When Zr8O13 in R-3 is calculated with MACE-MPA-0 (machine-learned potential), the lowest zone-center optical phonon frequency (negative if imaginary) is 76.99 cm-1. When InYAl2N4 in Cm is calculated with r2SCAN meta-GGA, the directional harmonic mean hole mass ⟨1/mh*⟩⁻¹ is 1.549 m_0. When BaEuNi4P4 in C2/m (-1.2% biaxial strain in the (100) plane) is calculated with DFT (PBEsol), the average volume per atom is 16.4 A^3/atom. When TiVGa5 in Pmc21 (+2% biaxial strain in the (010) plane) is calculated with TPSS, the average DOS within approximately ±0.4 eV of the Fermi level is 0.504 states/eV per atom.